Computed values

We ran r²SCAN+rVV10 on the reaction CH2* → CH* + H* (decomposition of an adsorbed fragment; the group's H moves to a surface Si atom that is two bonds from its site) bridging the two atoms of one dimer (Si and Si) on otherwise clean Si0.5Ge0.5(001)-2×1, strained to the lattice of Si (−2.0%) (2.36 nm² cell) (remark: one random arrangement of the alloy) and found that its d_H-Si (new bond, final state) is 1.50 Å.